Computed values

At the DD-PBE0 on HSE06 geometries level, Tc incorporated on the Si sublattice (Tc_Si) in alpha-quartz SiO2 (P3221) (charge +2, spin 1/2, about C2 symmetry, nucleus: O with 1 Si at 1.74 Å and 1 Tc at 1.74 Å, 1.74 Å from the atom with the most spin, mean of 2 alike) shows an isotropic ¹⁷O hyperfine coupling a of -11.5 MHz, an axial ¹⁷O hyperfine coupling b (A∥ = a + 2b) of -20.7 MHz, a quadrupole coupling eQVzz/h of ¹⁷O of -4.93 MHz and a net spin on the atom (in its Voronoi cell) of 0.093 electrons.